PET-OMat-S (machine-learned potential) gives NaCrP₂S₇ in C2, monoclinic a lowest zone-center optical phonon frequency (negative if imaginary) of 39.22 1/cm.

MACE-MPA-0 (machine-learned potential) predicts that Cu7AuIn4 in P2/m has a lowest zone-center optical phonon frequency (negative if imaginary) of -46.23 1/cm.

Stillinger-Weber (force field) predicts that CdHgZnTe₃ in Cm, monoclinic has a lowest zone-center optical phonon frequency (negative if imaginary) of 53.61 1/cm.

PET-OMat-S (machine-learned potential) gives Ba₂TiMnO₆ in P4/mmm, tetragonal (remark: not the ground state) a lowest zone-center optical phonon frequency (negative if imaginary) of -237.8 1/cm.